Calculated properties

In-Zn-O in the amorphous phase (In:Zn at. ratio 1:2), Zn atom (bonded to 4 O; 3.73 Å from the defect) at an O vacancy (charge +2; the missing O was bonded to 2 In and 2 Zn; nearest metals Zn at 2.2 Å, In at 2.5 Å, Zn at 2.6 Å, In at 2.6 Å and Zn at 3.3 Å) by r2SCAN (remark: not checked against measurements; a learned potential made the glass; without the cell's charged background, about 0.2 eV higher per unit of positive charge; with the core hole its sign may differ) => initial-state contribution to the Zn 1s binding energy shift from the average over Zn atoms in the defect-free film 0.07 eV, initial-state chemical shift of the Zn 1s XPS binding energy from the same atom's defect-free value -0.01 eV
amorphous In-Ga-Zn oxide (In:Ga:Zn = 1:3:6), Zn atom (bonded to 4 O; 2.74 Å from the defect) at an O vacancy holding two H (charge +2; as one H on metal and a hydroxyl; the missing O was bonded to 2 Ga and 1 Zn; nearest metals Ga at 1.8 Å, Ga at 1.9 Å, Zn at 2.6 Å, Zn at 3.2 Å and Ga at 3.4 Å) by r2SCAN (remark: not checked against measurements; a learned potential made the glass; without the cell's charged background, about 0.2 eV higher per unit of positive charge; with the core hole its sign may differ) => initial-state contribution to the Zn 1s binding energy shift from the average over Zn atoms in the defect-free film 0.01 eV, initial-state chemical shift of the Zn 1s XPS binding energy from the same atom's defect-free value 0.28 eV
In-Zn-O in the amorphous phase (In:Zn at. ratio 1:5), Zn atom (bonded to 4 O; 2.57 Å from the defect) at interstitial H (charge -1; as a hydroxyl; nearest metals Zn at 2.4 Å, Zn at 2.4 Å, Zn at 2.5 Å, Zn at 2.6 Å and Zn at 2.6 Å) by r2SCAN (remark: not checked against measurements; a learned potential made the glass; it may ionize in a larger cell; metals trap two of the electrons, and in HSE06 such forms are almost never as stable as charge +1; includes a lasting rearrangement of the glass; without the cell's charged background, about 0.2 eV higher per unit of positive charge; with the core hole its sign may differ) => initial-state contribution to the Zn 1s binding energy shift from the average over Zn atoms in the defect-free film 0.33 eV, initial-state chemical shift of the Zn 1s XPS binding energy from the same atom's defect-free value 0.28 eV
Ga-Zn-O in the amorphous phase (Ga:Zn at. ratio 1:2), Zn atom (bonded to 3 O; to 4 O without the defect; 3.34 Å from the defect) at an O vacancy holding two H (charge +2; as one H on metal and a hydroxyl; the missing O was bonded to 2 Ga and 1 Zn; nearest metals Ga at 1.9 Å, Ga at 1.9 Å, Ga at 2.9 Å, Zn at 3.0 Å and Zn at 3.3 Å) by r2SCAN (remark: not checked against measurements; a learned potential made the glass; without the cell's charged background, about 0.2 eV higher per unit of positive charge; with the core hole its sign may differ) => initial-state contribution to the Zn 1s binding energy shift from the average over Zn atoms in the defect-free film 0.70 eV, initial-state chemical shift of the Zn 1s XPS binding energy from the same atom's defect-free value 0.26 eV